Computed values

According to r²SCAN+U, the (001) surface of ScVO3 (Pnma) (ending in 2 O over O) has a γ_surf of 1.8 J m⁻².
According to r²SCAN, the ordered Ba0.5Ca0.5O2(110) surface (No. 2) (top layer O, then O and BaCa) has a γ_surf of 0.4 J m⁻².
At the r²SCAN+rVV10 level, the Ba2SnTe2Se2(010) surface (No. 11) (top layer Se, then Ba2SnTe2) shows a γ_surf of 0.4 J m⁻².
According to r²SCAN, the La4As3O4(010) surface (No. 38) (top layer La4As3O4, then La4As3O4) has a γ_surf of 1.0 J m⁻².
According to r²SCAN, the Sr2SiS4(001) surface (No. 11) (top layer Sr, then S) has a γ_surf of 0.5 J m⁻².
According to r²SCAN, the (110) surface of CaScO(BO3) (Pnma) (ending in half a plane of O over O) has a γ_surf of 0.9 J m⁻².
At the r²SCAN level, the (001) surface plane of calcium iron nitride Ca2FeN2 (No. 12) (top layer Fe, then N) shows a γ_surf of 1.1 J m⁻².
According to r²SCAN, the (10-10) surface of Hf3Zr3GaSb2 (P-62m) (ending in Zr over Sb) has a γ_surf of 1.8 J m⁻².
At the r²SCAN level, the (001) surface of YMn2Si2 (I4/mmm) (ending in half a plane of Y over Si) shows a γ_surf of 2.0 J m⁻².
According to r²SCAN, the Pr(HF)(BF4)2F(001) surface (No. 11) (top layer a half-occupied layer of F, then F) has a γ_surf of 0.6 J m⁻².
According to r²SCAN, the (010) surface plane of CaIrZn2 intermetallic (No. 63) (top layer Ca, then 2 Zn) has a γ_surf of 0.8 J m⁻².
At the r²SCAN level, the alpha-WO3(102) surface (No. 130) (top layer O, then O and W) shows a γ_surf of 0.5 J m⁻².
At the r²SCAN level, the (010) surface of Ir4ZnB3 (Pmmm) (ending in half a plane of Ir2B over Ir2ZnB2) shows a γ_surf of 2.5 J m⁻².
At the r²SCAN level, the (01-12) surface plane of calcium zirconium oxide CaZrO3 (No. 148) (top layer O, then O and Ca) shows a γ_surf of 1.2 J m⁻².
At the r²SCAN level, the beta-cristobalite SiO2(110) surface (No. 227) (top layer a half-occupied layer of O, then SiO) shows a γ_surf of 2.0 J m⁻². In experiments on SiO2 (phase not stated), the mean surface energy is 0.287 J/m².
According to r²SCAN, the Ag4(SO4)Te(100) surface (No. 198) (top layer 2 O, then Ag) has a γ_surf of 0.3 J m⁻².
At the r²SCAN+rVV10 level, the Rb2CuBr2Cl2(110) surface (No. 64) (top layer Cl, then Br) shows a γ_surf of 0.3 J m⁻².
At the r²SCAN level, the ZnPtAsO6(10-12) surface (No. 163) (top layer 2 O, then O) shows a γ_surf of 0.9 J m⁻².
According to r²SCAN, the (10-10) surface plane of lanthanum rhodium boride LaRh3B2 (No. 191) (top layer a half-occupied layer of LaRh, then B) has a γ_surf of 2.0 J m⁻².
At the r²SCAN level, the ordered Ba0.5Sr0.5Mg(111) surface (No. 225) (top layer a half-occupied layer of Sr, then Mg) shows a γ_surf of 0.6 J m⁻².
According to r²SCAN, the (100) surface plane of yttrium titanium germanide YTiGe (No. 129) (top layer YTiGe, then YTiGe) has a γ_surf of 1.6 J m⁻².
At the r²SCAN level, the (103) surface plane of holmium osmium silicide HoOs2Si2 (No. 139) (top layer Os, then Si) shows a γ_surf of 2.0 J m⁻².
At the r²SCAN level, the DyRu2SiC(112) surface (No. 63) (top layer Ru, then Si) shows a γ_surf of 1.8 J m⁻².
At the r²SCAN level, the hexagonal close-packed Y(0001) surface (top layer Y, then Y) shows a γ_surf of 1.0 J m⁻².